DFT results

Compound & Space group & Case & Functional & Result & observed \\
\hline
Ag$_{2}$HSeI & P2$_{1}$/m, #11 & in the K$_{2}$HSeI lattice & DFT-r2SCAN & ⟨d$_{NN}$⟩ 2.195 Å; d$_{avg}$ (Ag site to first-shell neighbours) 2.881 Å & - \\
GaAl$_{2}$Zn$_{6}$V$_{3}$ & C2/m, #12 & - & PET-OMat-S (machine-learned potential) & bulk modulus B$_{0}$ 116 GPa & - \\
Al2BAs3 & Imm2 & -0.5% biaxial strain in the (100) plane & DFT-PBEsol & elastic strain energy 0.650 meV/atom; average of the two in-plane principal stresses (tension taken as positive) -1.048 GPa & - \\
Au$_{2}$Ba$_{4}$AsP & P2/m, #10 & - & SCAN & calculated E$_{g}$^dir 0.720 eV & - \\
Al$_{4}$TaSc & F$\bar{4}$3m, #216 & - & BEEF-vdW & calculated band-gap energy 0.00 eV & - \\
Ga$_{3}$AlNbZr & R3m, #160 & - & DFT-r2SCAN & mean density of states in a window of roughly ±0.4 eV centred on E$_{F}$ 0.349 states/eV per atom; highest Γ-point phonon frequency of the simulation cell 420.6 cm^-1; mixing energy relative to ZrNbAl$_{4}$ and ZrNbGa$_{4}$ in the F$\bar{4}$3m structure -26.52 meV/atom & - \\
FeMn$_{2}$Ta$_{3}$ & P4/mmm, #123 & in the V$_{3}$Mn$_{2}$Fe lattice & optB88-vdW+SOC & mean density of states in a window of roughly ±0.2 eV centred on E$_{F}$ 0.503 states/eV per atom; max. atomic spin moment m$_{s}$ 0.375 μB; magnitude of the largest atomic orbital magnetic moment 0.013 μB & - \\
3R-MoSe$_{2}$ & - & ε$_{biax}$ = +2.4% in the (0001) plane & HSE06+D3(BJ) & calculated E$_{g}$^dir 1.638 eV & unstrained MoSe2 (P63/mmc): smallest direct gap 1.42 eV (bulk) \\
rock-salt InN & - & +1.5% [110] uniaxial strain & DFT-r2SCAN & elastic strain energy 2.439 meV/atom; longitudinal stress in uniaxial tension (+) or compression (−) 4.074 GPa & - \\
La2CdAl7 & P4mm & - & HISS & bulk modulus B$_{0}$ 73 GPa & - \\
Mg6In2N & Fm-3m & - & DFT-HSE06 & bulk modulus B$_{0}$ 52 GPa & - \\
NiAgLa$_{2}$Sb$_{2}$ & P$\bar{6}$m2, #187 & - & PBEsol+DMFT & max. long-lived d moment (PM state) 0.074 μB; largest instantaneous d-shell moment m$_{inst}$ 0.976 μB; quasiparticle mass enhancement factor m*/m$_{b}$ 1.089 & - \\